DFT results

crystal & space group & method & result \\
\hline
NbHfSr2O6 & P4/mmm, #123 & r2SCAN meta-GGA & elastic constant (C11) 372 GPa; elastic constant (C12) 87.2 GPa; elastic constant (C13) 88.1 GPa; elastic constant (C33) 348 GPa; elastic constant (C44) 73.4 GPa; elastic constant (C66) 74.4 GPa \\
Y$_{5}$PS$_{5}$ & C2/m & r2SCAN meta-GGA & elastic constant (C46) -0.5 GPa \\